Simulation summary

adsorbate-free Pt(111), reaction ZnEt2 → ZnEt* + Et* (dissociative adsorption), A = 1.07 nm² per surface cell / rev-vdW-DF2//r²SCAN+rVV10 (remark: not checked against measurements; its electronic state is in doubt) / reaction energy relative to the separated reactants -2.80 eV / reaction energy at the most stable site found, from separated reactants to product -2.86 eV
loss of one O atom from adsorbed HCOOH to the Ir(211) surface, leaving CHOH* and O*, at a CH₂CHCH₂ precoverage of 1.8 per nm², in-plane cell area 1.09 nm² / RPBE//rev-vdW-DF2 (remark: not checked against measurements) / surface reaction energy ΔE, each adsorbate in its own cell -0.53 eV
α-cristobalite SiO₂(101) surface with 4.9 single silanol groups/nm², reaction B-O-H* + AlMe3 → B-O-AlMe2* + CH4 (next cycle's ligand exchange; following O-H* + BCl3 → O-BCl2* + HCl and then O-BCl2* + H2O → O-BCl(OH)* + HCl and then O-BCl(OH)* + H2O → O-B(OH)2* + HCl; the grafted B is bonded to one O of the surface), in-plane supercell area of 1.63 nm² / HSE06-D3(BJ)//r²SCAN+rVV10 (remark: not checked against measurements; other bonds change too) / reaction energy from separated reactants to separated products -2.60 eV / energy of reaction with all products still adsorbed, relative to the isolated reactants -2.79 eV / ΔE_des (gaseous product) 0.19 eV
elementary step RhCl(CO)₂* + O* → RhCl(CO)* + CO₂* on Rh(100) / optB88-vdW//rev-vdW-DF2 (remark: this method puts whole depositions too far uphill) / surface reaction energy ΔE, each adsorbate in its own cell 0.36 eV
fluorinated α-Al₂O₃(0001), θ(F) = 15.3 nm⁻², ligand transfer F* + GaCl3 → Cl* + GaFCl2, which hands Cl to a top Al atom (originally bonded to 3 O and 3 F), surface area of 1.37 nm² per cell / HSE06-D3(BJ)//r²SCAN+rVV10 (remark: not checked against measurements; a surface atom is also pulled from its site; the product has a lower form) / reaction energy from the separated reactants to the separated products 3.13 eV / E_des(product) 1.53 eV
AlClI* → AlCl* + I* on the Al-terminated D0₂₃ ZrAl₃(110) surface / optB88-vdW//rev-vdW-DF2 (remark: this method puts whole depositions too far uphill) / surface reaction energy ΔE, each adsorbate in its own cell 0.05 eV
the reaction N2O* → N2* + O* on Ru(0001) precovered with 1.9 (MeCp) per nm², 1.59 nm² cell / rev-vdW-DF2 (remark: not checked against measurements) / surface reaction energy ΔE, each adsorbate in its own cell -2.73 eV
bare GaAs(110), reaction Ga(CH3)3(g) → Ga(CH3)2* + CH3* (dissociative adsorption; Ga(CH3)2 goes to the As atom and CH3 to the In atom) at two bonded surface atoms (bare In and bare As), A = 1.35 nm² per surface cell / ωB97M-V//r²SCAN+rVV10 (remark: not checked against measurements) / reaction energy relative to the separated reactants -1.26 eV
reaction Al(CH3CH(CH2)CH3)(iPr-amd)* → Al(iPr-amd)* + CH3CH(CH2)CH3* on Al-terminated NiAl(100), iPr-amd: N,N'-diisopropylacetamidinate / rev-vdW-DF2 (remark: this method puts whole depositions too far uphill) / surface reaction energy ΔE, each adsorbate in its own cell -0.09 eV
CH₃CH₂CH₂CH₂* dissociation to CH₃CH₂CH₂CH* + H* on the RuAl(110) surface exposing both Al and Ru / optB88-vdW//rev-vdW-DF2 (remark: not checked against measurements) / surface reaction energy ΔE, each adsorbate in its own cell -0.25 eV
otherwise H-terminated diamond (111) surface, reaction SiH2(g) → SiH2* (addition to dangling bonds; the Si atom bridges the two sites) at two neighbouring top atoms (bare C and bare C), A = 0.88 nm² per surface cell / ωB97M-V//r²SCAN+rVV10 (remark: not checked against measurements; a structure isn't fully relaxed; its electronic state is in doubt) / reaction energy relative to the separated reactants -4.45 eV
the reaction BH3* + Cl* → BH2* + HCl* on Mo(321) precovered with 7.2 Cl per nm², 1.11 nm² cell / rev-vdW-DF2 (remark: not checked against measurements; the layer rearranges into a higher form than its reference, and a lower one may exist) / surface reaction energy ΔE, each adsorbate in its own cell 1.54 eV
otherwise clean Ge(001)-2×1 at ε∥ = −1.5%, reaction SiH2Cl* → SiHCl* + H* (decomposition of an adsorbed fragment; the group's H moves to a surface Ge atom that is three or more bonds from its site, and its Si atom bonds to a surface Ge atom that is two bonds from its site) at the two atoms of one dimer (Ge-SiH2Cl and Ge-Cl), A = 2.48 nm² per surface cell / rev-vdW-DF2//r²SCAN+rVV10 (remark: not checked against measurements; a state with two lone dangling bonds may have a lower, spin-polarized form; other bonds change too; the reference surface relaxed to a lower form; the surface rearranged as it relaxed) / energy change of the reaction 0.66 eV
Al(CH₃)₃Cl* → Al(CH₃)₂Cl* + CH₃* on the Al/Cu-terminated η2-CuAl(001) surface, indexed with b < c < a / RPBE//rev-vdW-DF2 (remark: this method puts whole depositions too far uphill) / surface reaction energy ΔE, each adsorbate in its own cell -0.62 eV
otherwise clean Si(001)-2×1, reaction SnH3* → SnH2* + H* (decomposition of an adsorbed fragment; the group's H moves to a surface Si atom that is three or more bonds from its site, and its Sn atom bonds to a surface Si atom that is two bonds from its site) at the two atoms of one dimer (Si-SnH3 and Si-H), 2.36 nm² cell / HSE06-D3(BJ)//r²SCAN+rVV10 (remark: not checked against measurements) / ΔE_rxn, product at the best site found -1.36 eV
bond scission of adsorbed Al(CH₃)Cl₂ that gives AlCl₂* and CH₃* on the Al-terminated (10-11) surface of Ni₂Al₃ / r²SCAN+rVV10//rev-vdW-DF2 (remark: this method puts whole depositions too far uphill) / surface reaction energy ΔE, each adsorbate in its own cell 0.42 eV